Computed values

transition-state theory on r2SCAN+rVV10 run on hydroxylated m-ZrO2(-111) with 4.5 bridging OH/nm², reaction O-H* + Ru(tmm)(CO)3 → O-Ru(CO)3(tmm·H)* (Ru(tmm)(CO)3 = tricarbonyl(trimethylenemethane)ruthenium) at a full inhibitor layer of butanal (bound by butanal + H* → C4H9O*; 3.0 per nm²), 1.33 nm² cell, gas at 10 Pa (remark: not checked against measurements; from a constrained structure, not a true saddle; the true top may be higher; with estimated vibrations) finished: log10 of the forward prefactor in s⁻¹ at 250 °C, with the adsorbed state as the initial state = 13.2, decadic logarithm of the rate coefficient in s⁻¹ for reaction out of the adsorbed state at 250 °C = -1.8